Task: estimate the hybrid DFT (HSE06) result for a neutral Co vacancy (next to 6 Co, 1 Cu and 7 Ti) in Ti3Co4Cu (R-3m) (32-atom cell).
Answer: DOS within ~0.4 eV of E$_{F}$ 0.324 states/eV per atom

Task: estimate the hybrid DFT (HSE06) result for the (001) Ba$_{2}$AuO$_{4}$ surface (I4/mmm) (6.4 Å film).
Answer: theoretical E$_{gap}$ 0.0 eV

Task: estimate the PET-OMat-S (machine-learned potential) result for TiVAl$_{2}$ (I4/mmm).
Answer: frequency of the lowest Γ-point optical mode (negative values denote imaginary frequencies) 149.3 cm^-1

Q: What does DFT (PBEsol) give for the (110) surface of CoPt2 (I4/mmm) (7.6 Å film)?
A: The work function Φ is 5.4 eV.

Q: What does DFT (r2SCAN) give for ZrIrGa$_{2}$ (Cmcm)?
A: The lattice parameter along the a axis is 4.232 angstrom, the lattice parameter b is 9.736 angstrom and the cell parameter along the c axis is 6.450 angstrom.

Task: estimate the PET-OMat-S (machine-learned potential) result for ordered ZnS$_{0.4}$Te$_{0.6}$ (I-4m2).
Answer: frequency of the lowest Γ-point optical mode (negative values denote imaginary frequencies) 43.83 cm^-1

Task: estimate the r2SCAN+rVV10+SOC result for the (010) HfPdSi$_{2}$ surface (Pmc2$_{1}$) (20.9 Å film).
Answer: work function Φ 3.5 eV

Q: What does hybrid DFT (HSE06) give for Pd$_{2}$Sn (P-62m)?
A: The DOS within ~0.4 eV of E$_{F}$ is 0.245 states/eV per atom.

Task: estimate the DFT (PBEsol) result for Mo$_{\mathrm{Zr}}$ in monoclinic ZrO$_{2}$ (1 in 8).
Answer: total spin moment per cell 2 Bohr magnetons and largest single-site spin moment (m$_{max}$) 1.141 Bohr magnetons

Q: What does DFT (PBEsol) give for the (110) ordered Mg$_{0.2}$Zn$_{0.8}$Rh surface (P4/mmm) (6.4 Å film)?
A: The work function Φ is 4.8 eV.

Task: estimate the DFT (PBEsol) result for Gd2OS2 (P21/c).
Answer: minimum interatomic distance 2.259 angstrom

Task: estimate the hybrid DFT (HSE06) result for the (100) RhPt$_{3}$ surface (I4/mmm) (3.9 Å film).
Answer: theoretical E$_{gap}$ 0.0 eV

Task: estimate the DFT (PBEsol) result for Te$_{\mathrm{i}}^{0}$ in RbTe (Pbam) (32-atom cell).
Answer: theoretical largest eigenvalue gap in the neighborhood of the Fermi level 0.873 eV and theoretical HOMO-LUMO energy gap ΔE$_{HL}$ 0.873 eV

Task: estimate the optPBE-vdW result for the (10-10) Co$_{5}$Pd surface (P-3m1) (8.8 Å film).
Answer: DOS within ~0.2 eV of E$_{F}$ 1.164 states/eV per atom, spin polarization near E$_{F}$ -74.03 % and largest single-site spin moment (m$_{max}$) 1.921 Bohr magnetons

Q: What does DFT (r2SCAN) give for the (0001) MnAu$_{3}$ surface (P6$_{3}$/mmc) (7.0 Å film) (remark: not the ground state; doubtful)?
A: The DOS within ~0.2 eV of E$_{F}$ is 0.263 states/eV per atom and the spin polarization near E$_{F}$ is -31.48 %.

Task: estimate the SG4 result for ordered CaCd$_{0.75}$Hg$_{0.25}$Ge (I-42m).
Answer: E$_{form}$ -0.5 eV atom⁻¹

Task: estimate the r2SCAN+SOC result for V$_{\mathrm{Nb}}^{0}$ (site 1 of 5) in Nb$_{12}$Pd$_{3}$In (Pmmm) (32-atom cell).
Answer: DOS within ~0.4 eV of E$_{F}$ 0.985 states/eV per atom

Task: estimate the DFT (r2SCAN) result for SrCaAl4Po8 (P422).
Answer: E$_{form}$ -0.7 eV atom⁻¹

Q: What does DFT (r2SCAN) give for Zr$_{\mathrm{As}}^{0}$ in Zr$_{4}$C$_{2}$SbAs (P-6m2) (32-atom cell, from the pure elements)?
A: The formation enthalpy is 4.5 eV.

Task: estimate the vdW-DF-C09 result for CaHfIr (P4/nmm).
Answer: theoretical E$_{gap}$ 0.0 eV

Task: estimate the DFT (r2SCAN) result for Cu$_{\mathrm{Ru}}$ in B2 TiRu (1 in 16).
Answer: lattice parameter along the a axis 3.066 angstrom, average bond length at the dopant site (8 nearest neighbors) 2.655 angstrom and relative change in volume per atom -0.079 %

Q: What does MS-PBEl give for Cu$_{\mathrm{i}}^{0}$ in CaCuAl (I4/mmm) (30-atom cell, from the pure elements) (remark: doubtful: it includes the strain energy of another functional's geometry)?
A: The formation enthalpy is 0.9 eV.

Q: What does hybrid DFT (HSE06) give for Zn3N2 (Ia-3)?
A: The E$_{form}$ is 0.1 eV atom⁻¹.
In the lab, it shows a formation enthalpy of -0.046 eV/atom (cubic D5_3 type, 298 K).

Q: What does DFT (r2SCAN) give for the (11-20) surface of MgLaNi2P2 (P-3m1) (5.9 Å film)?
A: The DOS within ~0.2 eV of E$_{F}$ is 0.510 states/eV per atom.